A pair made of a substitutional La impurity at the Hf site and a substitutional Nb impurity at the Hf site in monoclinic hafnium oxide in P2_1/c, no. 14 (charge 0, atom: O with 1 Nb at 1.87 Å, 1 Hf at 2.17 Å and 1 La at 2.32 Å, 1.9 Å from the defect) was studied in HSE06 ΔSCF on r2SCAN geometries (remark: such values missed their lab check), where its O 1s core-level shift relative to the same site in the perfect crystal equals 0.18 eV and its O 1s core-level shift with respect to the site-averaged pristine bulk value equals -0.08 eV.
A pair made of a substitutional C impurity at the Al site and a substitutional Zr impurity at the Al site in alpha-alumina in R-3c, no. 167 (charge +2, atom: O with 1 C at 1.30 Å and 1 Al at 2.01 Å, 1.3 Å from the defect) was studied in HSE06 ΔSCF on r2SCAN geometries (remark: such values missed their lab check), where its O 1s core-level shift relative to the perfect crystal equals 3.15 eV.
Within LAK ΔSCF on r2SCAN geometries, an O atom (of a hydroxyl; neighbours Ga at 1.86 Å (which has 5 O), Ga at 2.02 Å (5 O); H at 1.054 Å; 1.05 Å from the defect) at an O vacancy with two H 2.1 and 4.1 Å away (charge +2; as one H on metal and a hydroxyl; the missing O was bonded to 1 In and 2 Ga; the metals nearest to the vacant site are Ga at 2.4 Å, In at 2.5 Å, Ga at 2.6 Å, In at 3.2 Å and In at 3.3 Å) in amorphous In-Ga-Zn oxide (In:Ga:Zn = 3:2:1) (remark: a learned potential made the glass; without the cell's charged background, about 0.2 eV higher per unit of positive charge) is found to have a ΔE_B(O 1s) with respect to the pristine-film O average of 1.09 eV.
A substitutional Be impurity at the Zr site in monoclinic zirconia (charge 0, atom: O with 1 O at 1.48 Å and 1 Zr at 2.15 Å, 1.9 Å from the defect) was studied in r2SCAN ΔSCF (remark: such values missed their lab check; metastable, as the same atoms form a lower defect), where its O 1s core-level shift relative to the same site in the perfect crystal equals 1.62 eV, its O 1s core-level shift with respect to the site-averaged pristine bulk value equals 1.40 eV, its initial-state O 1s binding-energy shift with respect to the corresponding site in the pristine crystal equals 1.45 eV and its screening contribution to the O 1s binding-energy shift with respect to the corresponding site in the pristine crystal equals 0.17 eV.
Within PBEsol ΔSCF on r2SCAN+rVV10 geometries, an O atom (bonded to C, and to Ti of the surface) of intact adsorbed CF3COOH on bare TiO2 anatase (101) surface (at a coverage of 0.86/nm²) (remark: not checked against measurements) is found to have an O 1s binding energy shift relative to O bonded to C in gas-phase CF3COOH of -1.28 eV.
An O atom (bonded to 3 Mo of the surface; one of 2 alike) of reacted SO2 (split into 2 × O (on Mo) and S (on Mo)) on adsorbate-free Mo (110) facet (at a coverage of 0.89/nm²) was studied in PBEsol ΔSCF on r2SCAN+rVV10 geometries (remark: not checked against measurements; other products may be lower), where its O 1s binding energy shift relative to O bonded to S in gas-phase SO2 (work function of the adsorbate-free surface added) equals -4.73 eV.
Within r2SCAN ΔSCF, an O atom (neighbours Zn at 1.94 Å (which has 4 O), Ga at 1.95 Å (4 O), Zn at 1.99 Å (4 O), Zn at 2.06 Å (5 O); 3.65 Å from the defect) at interstitial H (charge -1; as H on metal; nearest metals Zn at 1.7 Å, Ga at 1.7 Å, Ga at 2.7 Å, Zn at 2.8 Å and Zn at 3.1 Å) in gallium zinc oxide (amorphous, 1 Ga per 2 Zn) (remark: not checked against measurements; a learned potential made the glass; usually not the lowest form at this charge; without the cell's charged background, about 0.2 eV higher per unit of positive charge) is found to have a ΔE_B(O 1s) with respect to the pristine-film O average of -0.34 eV.
Within PBEsol ΔSCF on HSE06 geometries, an O atom (bonded to 3 Si at 1.72 to 1.83 Å; 4.4 Å from the defect's centre; 3.5 Å into the amorphous SiO2 from the interface at the C face (000-1) of 4H-SiC) at an O vacancy (charge +2; 4.3 Å into the amorphous SiO2 from the interface at the C face (000-1) of 4H-SiC) in a stack of N-incorporated SiO2 on the polar surfaces of 4H-SiC (remark: atoms' shifts narrowly missed their lab check; one small model of the interface; atoms move off their sites) is found to have an O 1s BE shift vs. the same atom without the defect of 3.21 eV, a contribution of initial-state effects to the oxygen 1s XPS shift compared with the same atom without the defect of 3.61 eV and a final-state contribution to the O 1s core-level shift relative to the same atom without the defect of -0.40 eV.
Within PBEsol ΔSCF on r2SCAN geometries, Al on Ti's site next to Mg on Ti's site in tetragonal SrTiO3 in I4/mcm (charge -1, atom: O with 1 O at 1.54 Å, 1 Al at 1.87 Å and 2 Sr at 2.45 to 2.46 Å, 1.9 Å from the defect) (remark: such values missed their lab check; less sure, as charge may have moved towards the hole) is found to have an O 1s core-level shift relative to the same site in the perfect crystal of 2.27 eV and an O 1s core-level shift with respect to the site-averaged pristine bulk value of 2.28 eV.
Within HSE06 ΔSCF on r2SCAN geometries, a pair made of a substitutional Zr impurity at the In site and a F interstitial in bixbyite indium oxide (charge 0, on the In site with 6 O at 2.13 to 2.23 Å, atom: O with 1 Zr at 2.07 Å, 3 In at 2.08 to 2.61 Å and 1 F at 2.39 Å, 2.1 Å from the defect) (remark: such values missed their lab check) is found to have an O 1s core-level shift relative to the perfect crystal of -0.42 eV.
Within r2SCAN ΔSCF, the O atom (of those within 4 Å) whose 1s level changes most at an O vacancy holding two H (charge 0) in amorphous In-Ga oxide (In:Ga = 2:1) (remark: not checked against measurements; a learned potential made the glass; some sites aren't minima in HSE06; some sites include a lasting rearrangement of the glass) is found to have an average O 1s binding energy shift of 8 sites with respect to the O average in the defect-free film of -0.09 eV, a lowest O 1s core-level shift among 8 sites, relative to the mean O 1s binding energy of the defect-free film of -0.84 eV, an O 1s core-level binding energy shift relative to the O average in the defect-free film (maximum over 8 sites) of 0.40 eV and a site-to-site variation (1σ) in the O 1s core-level shift across 8 sites of 0.37 eV.
Within HSE06 ΔSCF, an O atom (bonded to 1 Ga at 1.83 Å and 2 Zn at 1.91 to 1.97 Å; 4.8 Å from the defect's centre; 1.4 Å into the amorphous InGaZnO4 from the interface) at an O vacancy (charge 0; 2.4 Å into the amorphous InGaZnO4 from the interface) in a stack of amorphous HfO2 on amorphous InGaZnO4 (remark: atoms' shifts narrowly missed their lab check; one small model of the interface; includes a wider rearrangement of the stack; atoms move off their sites; not converged with the cell's size) is found to have an O 1s BE shift vs. the same atom without the defect of -0.16 eV.